When perovskite SrTiO3 with 1 Ti vacancy and 2 O vacancies in 8 formula units (lowest arrangement found, stress-free) is calculated with PBEsol (remark: not checked against measurements), the energy relative to 0.875 perovskite SrTiO3 + 0.125 rock-salt SrO is 318.9 meV per formula unit.